Calculated properties

ωB97M-V with measured sublimation enthalpies run on reaction Ir(hfac)(CO)2(g) + 3/2 HCHO(g) → Ir(s) + 2 CF3CHO(g) + 1/2 C2H4(g) + 7/2 CO(g), hfac: hexafluoroacetylacetonate (remark: this method missed its lab check) finished: enthalpy of reaction at 298 K = 1.33 eV